Calculated properties

| formula | space group | system | theory | remark | result | measured |
|---|---|---|---|---|---|---|
| TiMoSe4 | P-6m2, no. 187 | substitutional As on the Se site (next to 3 Mo), 1/16 substitution | PBE+D3(BJ) | - | lattice parameter a 3.367 Å; c-axis length 12.31 Å; average bond length at the dopant site (3 nearest neighbors) 2.545 Å; relative variation of the volume per atom -0.657 % | - |
| NbN | - | (11-20) film, about 9 Å thick, with Ta for the outermost Nb | DFT (PBE) | - | vacuum work function 4.58 eV | - |
| ordered Sn0.5Ge0.5Te (010) surface | Cm, no. 8 | slab thickness = 4.3 Å | DFT (PBE) | - | IP 4.58 eV | - |
| InS | R3m, no. 160 | - | revPBE+D3(BJ) | doubtful: it includes the strain energy of another functional's geometry | heat of formation -0.64 eV atom⁻¹ | InS (Pnnm): formation enthalpy -33.6 kcal/mol, or -0.729 eV/atom (298 K, combustion calorimetry) |
| Th8Cd3Cu | P422, no. 89 | - | r2SCAN meta-GGA | - | ρ 10.89 g/cm3; average nearest-neighbor distance ⟨dNN⟩ 3.083 Å; average distance from Cu to its 10 nearest neighbors 3.139 Å; average distance from Cd to its 10 nearest neighbors 3.199 Å | - |
| SnGe2SeTe2 | P3m1 | (11-20) surface, 6.3 Å film | DFT (PBE) | - | IP 4.85 eV | - |
| alpha-RbAlF4 (100) surface | P4/mbm, no. 127 | slab thickness = 5.2 Å | r2SCAN meta-GGA | - | electron affinity χ 1.17 eV | - |
| Ti2ZrCN2 | I4mm, no. 107 | substitutional B on the N site (next to 2 Ti and 4 Zr), 1/10 substitution | DFT (PBEsol) | - | ΔE_sub 3.61 eV | - |
| ordered W0.5Mo0.5O3 | P4/nmm, no. 129 | substitutional Nb on the W site, 1/4 substitution | DFT (PBEsol) | doubtful: the moment doesn't fit the electron count, so bands are partly filled on this k-mesh | M_tot per cell 0.528 μB; max. atomic spin moment ms 0.062 μB | - |
| Sb4Se3Te3 | Cm | - | DFT-LDA | - | heat of formation -0.15 eV atom⁻¹ | - |
| wurtzite CdS (11-20) surface | - | slab thickness = 10.3 Å | HSE06@PBE | - | calculated Eg 2.67 eV | bulk CdS (hexagonal, P63mc): band gap 2.42 eV |
| PtNiCuZn | Pmm2 | (110) surface, 6.5 Å film | DFT (PBE) | - | average nearest-neighbor distance ⟨dNN⟩ 2.572 Å; slab thickness between the outermost nuclei 4.633 Å; shortest interatomic distance 2.530 Å | - |